Computed values

PBE run on monoclinic Zr₂NbV₂Re [No. 12], +3% biaxial strain parallel to (010), zero out-of-plane strain finished: density of states N(E) averaged over approximately EF ± 0.2 eV = 1.236 states/eV per atom, total energy per atom referenced to zero strain = 36.63 meV per atom, average in-plane stress (tensile positive) = 9.993 GPa
PBEsol run on tetragonal Sr₂HfNbO₆ [No. 87] finished: density of states N(E) averaged over approximately EF ± 0.2 eV = 0.239 states/eV per atom
r2SCAN run on B2 ZnSc [Pm-3m] finished: density of states N(E) averaged over approximately EF ± 0.2 eV = 0.757 states/eV per atom, ⟨vF⟩ = 4.278 10⁵ m/s
LDA run on cubic Co₂RuSi [No. 225], in the Co₂FeSi lattice finished: density of states N(E) averaged over approximately EF ± 0.2 eV = 1.596 states/eV per atom, ⟨vF⟩ = 1.669 10⁵ m/s, spin polarization near EF = -57.64 %, highest spin magnetic moment among all atomic sites = 1.024 Bohr magnetons
PBE run on tetragonal RuCoSi₄ [No. 123], pressurized to 8 GPa finished: density of states N(E) averaged over approximately EF ± 0.2 eV = 0.394 states/eV per atom
r2SCAN run on bcc vanadium, (110)-plane biaxial strain: +1% finished: density of states N(E) averaged over approximately EF ± 0.2 eV = 1.671 states/eV per atom, ⟨vF⟩ = 4.091 10⁵ m/s, total energy per atom referenced to zero strain = 1.155 meV per atom, average in-plane stress (tensile positive) = 1.354 GPa
r2SCAN+rVV10 run on CoAs [P63/mmc] finished: density of states N(E) averaged over approximately EF ± 0.2 eV = 0.591 states/eV per atom, ⟨vF⟩ = 5.109 10⁵ m/s
LDA run on Co2Pd [P-3m1] finished: density of states N(E) averaged over approximately EF ± 0.2 eV = 0.919 states/eV per atom, ⟨vF⟩ = 3.592 10⁵ m/s, spin polarization near EF = -60.76 %, highest spin magnetic moment among all atomic sites = 1.779 Bohr magnetons
AM05 run on tetragonal CaSnBi₂ [No. 123] finished: density of states N(E) averaged over approximately EF ± 0.2 eV = 0.536 states/eV per atom
WC run on tetragonal Cs₂HgPBr₆ [No. 123] finished: density of states N(E) averaged over approximately EF ± 0.2 eV = 0.128 states/eV per atom
LDA run on Ag2Cu3NiIn2 [R3m], at 3 GPa finished: density of states N(E) averaged over approximately EF ± 0.2 eV = 0.344 states/eV per atom
PBEsol run on monoclinic PbSi₃C [No. 12] (remark: doubtful) finished: density of states N(E) averaged over approximately EF ± 0.2 eV = 0.222 states/eV per atom